Calculated properties

When SrAu<sub>2</sub>In (10-10) in P6<sub>3</sub>/mmc (film thickness 4.1 Å) is calculated with HSE06, the work function is 3.27 eV.
We ran r²SCAN+rVV10 on the V<sub>Te</sub> (q = 0) defect (site 3 of 3) in Ga<sub>8</sub>Te<sub>3</sub>Se<sub>4</sub>S in Pm (32-atom supercell, elemental reference states) and found that its E<sub>form</sub> is 2.71 eV.